Task: estimate the HSE06 hybrid DFT result for a vacancy of Ga next to interstitial H in zinc-blende GaP (space group F-43m) (charge 0, spin 1, about C3v symmetry, nucleus: P with 4 Ga at 2.36 to 2.38 Å, 3.91 Å from the atom with the most spin, mean of 6 alike) (remark: the isotropic part lacks core polarization).
Answer: isotropic ³¹P hyperfine coupling constant 13.4 MHz and anisotropic part of the ³¹P hyperfine tensor, (A∥ − a_iso)/2 8.54 MHz

Task: estimate the r2SCAN on HSE06 geometries result for substitutional F on the O site complexed with substitutional P on the Si site in disilicon dinitride oxide (space group Cmc21) (charge -1, spin 1/2, about C1 symmetry, nucleus: P with 3 N at 1.74 to 2.13 Å and 1 Si at 2.49 Å, part of the defect and with the most spin) (remark: this charge is never the stable one; the isotropic part lacks core polarization).
Answer: isotropic ³¹P hyperfine coupling constant 308 MHz and anisotropic part of the ³¹P hyperfine tensor, (A∥ − a_iso)/2 180 MHz

Task: estimate the HSE06 hybrid DFT result for In on P's site in zinc-blende InP (space group F-43m) (charge +3, spin 1/2, about Cs symmetry, nucleus: P with 4 In at 2.56 to 2.60 Å, 3.31 Å from the atom with the most spin, mean of 2 alike) (remark: this charge is never the stable one; the isotropic part lacks core polarization).
Answer: isotropic ³¹P hyperfine coupling constant 113 MHz and anisotropic part of the ³¹P hyperfine tensor, (A∥ − a_iso)/2 26.2 MHz

Task: estimate the PBEsol on HSE06 geometries result for substitutional Ga on the Si site complexed with substitutional P on the Si site in alpha-quartz silicon dioxide (space group P3221) (charge +1, spin 1/2, about C1 symmetry, nucleus: P with 4 O at 1.50 to 1.54 Å, part of the defect, 4.32 Å from the atom with the most spin) (remark: HSE06, which gave the structure, may spread the hole too far; the isotropic part lacks core polarization; in a test radical the isotropic part was over 25% off the all-electron value).
Answer: isotropic ³¹P hyperfine coupling constant -1.60 MHz and anisotropic part of the ³¹P hyperfine tensor, (A∥ − a_iso)/2 0.18 MHz

Task: estimate the DD-PBE0 on HSE06 geometries result for P on N's site next to P on N's site in wurtzite GaN (space group P63mc) (charge +1, spin 1/2, about Cs symmetry, nucleus: P with 4 Ga at 2.23 to 2.29 Å, part of the defect and with the most spin, mean of 2 alike) (remark: this charge is never the stable one; the isotropic part lacks core polarization).
Answer: isotropic ³¹P hyperfine coupling constant 143 MHz and anisotropic part of the ³¹P hyperfine tensor, (A∥ − a_iso)/2 117 MHz